Simulation summary

compound & case & functional & remark & result \\
\hline
amorphous oxide with a metal composition of In:Ga:Zn = 3:1:2 & O atom (bonded to 2 In and 2 Zn at 1.94 to 2.10 Å), defect-free, melt-quenched sample 1 & DFT (r2SCAN) & such values missed their lab check; a learned potential made the glass; the sign means little, as η is near 1 & quadrupole coupling C_Q of ¹⁷O -2.23 MHz; field-gradient asymmetry η 0.96 \\
a-InGaZnO4 & O atom (bonded to 1 In, 1 Ga and 2 Zn; 3.45 Å from the defect) at an O vacancy (charge 0; the missing O was bonded to 1 In, 1 Ga and 1 Zn; nearest metals In at 1.4 Å, Ga at 1.6 Å, Zn at 2.3 Å, Zn at 2.8 Å and Zn at 3.0 Å) & LAK on r2SCAN geometries & such values missed their lab check; a learned potential made the glass & quadrupole coupling C_Q of ¹⁷O 2.90 MHz \\
amorphous oxide with a metal composition of In:Ga:Zn = 1:1:2 & O atom (bonded to 1 In, 1 Ga and 2 Zn; 2.91 Å from the defect) at an O vacancy (charge 0; the missing O was bonded to 1 Ga and 2 Zn; nearest metals Ga at 1.5 Å, Zn at 1.6 Å, Zn at 2.0 Å, Zn at 3.5 Å and Zn at 3.6 Å) & LAK on r2SCAN geometries & such values missed their lab check; a learned potential made the glass & quadrupole coupling C_Q of ¹⁷O 1.86 MHz \\
amorphous oxide with a metal composition of In:Ga:Zn = 2:1:1 & O atom (bonded to 2 In and 1 Zn; 3.15 Å from the defect) at an O vacancy (charge 0; the missing O was bonded to 3 In and 1 Zn; nearest metals Zn at 1.7 Å, In at 1.8 Å, In at 2.2 Å, In at 2.6 Å and Zn at 3.5 Å) & DFT (r2SCAN) & such values missed their lab check; a learned potential made the glass & quadrupole coupling C_Q of ¹⁷O 6.41 MHz; field-gradient asymmetry η 0.25 \\
non-crystalline In-Zn oxide of metal composition In:Zn = 1:3 & O atom (bonded to 2 In and 2 Zn; 3.09 Å from the defect) at an O vacancy holding one H (charge -1; as H on metal; the missing O was bonded to 1 In and 3 Zn; nearest metals In at 1.4 Å, Zn at 1.8 Å, Zn at 2.1 Å, Zn at 2.7 Å and Zn at 3.3 Å) & HSE06 on r2SCAN geometries & such values missed their lab check; a learned potential made the glass; it may ionize in a larger cell; metals trap two of the electrons, and in HSE06 such forms are almost never as stable as charge +1; the sign means little, as η is near 1 & quadrupole coupling C_Q of ¹⁷O -1.64 MHz \\
amorphous oxide with a metal composition of In:Ga:Zn = 5:1:3 & O atom (bonded to 3 In and 1 Zn; 2.72 Å from the defect) at an O vacancy holding two H (charge +2; as one H on metal and a hydroxyl; the missing O was bonded to 3 In and 1 Zn; nearest metals In at 2.0 Å, In at 2.5 Å, In at 2.6 Å, Zn at 2.6 Å and In at 3.6 Å) & LAK on r2SCAN geometries & such values missed their lab check; a learned potential made the glass & quadrupole coupling C_Q of ¹⁷O 2.79 MHz \\
non-crystalline In-Zn oxide of metal composition In:Zn = 1:2 & O atom (bonded to 4 In; 3.11 Å from the defect) at interstitial H (charge -1; as a hydroxyl; nearest metals Zn at 2.4 Å, Zn at 2.5 Å, In at 2.6 Å, In at 2.6 Å and In at 2.8 Å) & HSE06 on r2SCAN geometries & such values missed their lab check; a learned potential made the glass; it may ionize in a larger cell; metals trap two of the electrons, and in HSE06 such forms are almost never as stable as charge +1; includes a lasting rearrangement of the glass & quadrupole coupling C_Q of ¹⁷O 4.42 MHz \\
amorphous In-Ga-Zn oxide (In:Ga:Zn = 2:1:2) & O atom (bonded to 1 In and 2 Zn; 2.55 Å from the defect) at interstitial H (charge +1; as a hydroxyl; nearest metals Zn at 2.4 Å, Zn at 2.5 Å, In at 2.8 Å, Ga at 3.0 Å and In at 3.1 Å) & DFT (r2SCAN) & such values missed their lab check; a learned potential made the glass; the sign means little, as η is near 1 & quadrupole coupling C_Q of ¹⁷O 3.26 MHz; field-gradient asymmetry η 0.98 \\